Q: What does MACE-MPA-0 (machine-learned potential) give for As4B5GaSb2 (space group Cm, monoclinic)?
A: The bulk modulus is 109 GPa.

Task: estimate the PET-OMat-S (machine-learned potential) result for Nb2TiC3 (space group Immm).
Answer: bulk modulus 278 GPa

Task: estimate the PET-OMat-S (machine-learned potential) result for Cu3Au-type Ag3Au.
Answer: bulk modulus 97 GPa

Q: What does MEAM (force field) give for Al4Ni3 (space group C2/m, monoclinic) (remark: doubtful: it relaxed to a cell whose proportions differ from the given one's by over 8%)?
A: The bulk modulus is 114 GPa.

Task: estimate the PBEsol result for Ba3Cs (space group Fm-3m, cubic).
Answer: bulk modulus 6 GPa

Task: estimate the LDA result for ClINi (space group R3m, rhombohedral).
Answer: bulk modulus 31 GPa

Task: estimate the PET-MAD-S 1.6 (machine-learned potential) result for Ca4HfZr3Te12 (space group P-1).
Answer: bulk modulus 44 GPa

Q: What does MACE-MPA-0 (machine-learned potential) give for C5Mo6 (space group C2/m, monoclinic)?
A: The bulk modulus is 259 GPa.